{"formula": "amorphous SiO2 with 4.1×10¹⁴ OH/cm²", "case": "reaction [C5H13O2Si]* + Ru(chd)(CO)3 → [C5H13O2Si]Ru(chd)(CO)2* + CO (Ru(chd)(CO)3 = tricarbonyl(1,3-cyclohexadiene)ruthenium) at a full inhibitor layer of trimethoxy(propyl)silane (bound by Si(nPr)(OMe)3 + H* → SiC5H13O2* + CH4O; 2.8 per nm²), 1.45 nm² cell", "xc": "r²SCAN+rVV10", "remark": "not checked against measurements; an unconfirmed saddle; one patch of a glass that a learned potential made; the slab has a lower form", "transition-state energy (relative to the separated reactants) [eV]": 1.41, "activation barrier (from the adsorbed state) [eV]": 2.02}